URhGa5 (P4/mmm): theory against experiment

### Lattice constant a
| source | value | notes |
|---|---|---|
| r2SCAN | 4.286 Å | calculated |
| PBEsol | 4.26 Å | calculated |
| lab | 4.299 Å | HoGa5Co type |

### Lattice constant c
| source | value | notes |
|---|---|---|
| PBEsol | 6.684 Å | calculated |
| r2SCAN | 6.72 Å | calculated |
| lab | 6.8 Å | HoGa5Co type |